Task: estimate the r2SCAN result for KLiN₂H₄S₂O₆ (P2₁).
Answer: slope of E_g versus pressure 133 meV/GPa, calculated band-gap deformation potential dE_g/d ln V -3.26 eV, calculated direct-gap volume deformation potential a_V -3.33 eV and modulus of hydrostatic compression 24.5 GPa